Calculated properties

[CHGNet 0.3.0 (machine-learned potential)] Sr2TiCoO6 (P4/mmm), +4.5% uniaxial strain along [001], other dimensions held: energy difference ΔE with respect to the unstrained lattice = 11.54 meV per atom, σ_uniaxial (tensile > 0) = 6.878 GPa
[PET-OMAD-S (machine-learned potential)] Hf2ZrBC2 (P3m1, trigonal), +2% uniaxial deformation along [0001], cell otherwise fixed: energy difference ΔE with respect to the unstrained lattice = 5.248 meV per atom, σ_uniaxial (tensile > 0) = 6.476 GPa
[PET-OMat-S (machine-learned potential)] AuCu5Sn6 (P-3m1, trigonal), -3% (10-10) biaxial strain: energy difference ΔE with respect to the unstrained lattice = 10.36 meV per atom, mean in-plane stress σ_∥ (positive = tensile) = -2.445 GPa
[vdW-DF] 1T-SnSe2 (P-3m1), -1% biaxial strain in the (0001) plane: energy difference ΔE with respect to the unstrained lattice = 1.778 meV per atom, mean in-plane stress σ_∥ (positive = tensile) = -0.955 GPa
[PET-OMat-S (machine-learned potential)] Co2P (dicobalt phosphide) (Fm-3m, cubic), +2.25% (001) biaxial strain: energy difference ΔE with respect to the unstrained lattice = 17.11 meV per atom, mean in-plane stress σ_∥ (positive = tensile) = 10.14 GPa
[MACE-MPA-0+D3(BJ) (machine-learned potential)] CdZnO2 (P3m1), +2% biaxial strain in the (0001) plane, other dimensions held: energy difference ΔE with respect to the unstrained lattice = 7.873 meV per atom, mean in-plane stress σ_∥ (positive = tensile) = 4.250 GPa
[PET-OMAD-S (machine-learned potential)] W2MoO9 (Cmmm, orthorhombic), -0.8% (001) biaxial strain: energy difference ΔE with respect to the unstrained lattice = 2.719 meV per atom, mean in-plane stress σ_∥ (positive = tensile) = -3.664 GPa
[rev-vdW-DF2] 1T-hafnium diselenide, -1.5% (0001) biaxial strain: energy difference ΔE with respect to the unstrained lattice = 5.197 meV per atom, mean in-plane stress σ_∥ (positive = tensile) = -2.257 GPa
[PET-OMat-S (machine-learned potential)] La3Al3N2O6 (Cm), +2.4% uniaxial strain along [001], other dimensions held: energy difference ΔE with respect to the unstrained lattice = 5.244 meV per atom, σ_uniaxial (tensile > 0) = 4.443 GPa
[PBE] lanarkite (Pb2SO5), +2% biaxial strain in (001), no Poisson relaxation: energy difference ΔE with respect to the unstrained lattice = 2.947 meV per atom, mean in-plane stress σ_∥ (positive = tensile) = 1.485 GPa
[PBE] Li2BiAsF12 (P-1), +1% uniaxial strain along [001]: energy difference ΔE with respect to the unstrained lattice = -0.180 meV per atom, σ_uniaxial (tensile > 0) = 0.227 GPa
[PBE] Ba4GaTaO8 (C2/m, monoclinic), [100] axis strained uniaxially by +1.2%: energy difference ΔE with respect to the unstrained lattice = 0.766 meV per atom, σ_uniaxial (tensile > 0) = 1.342 GPa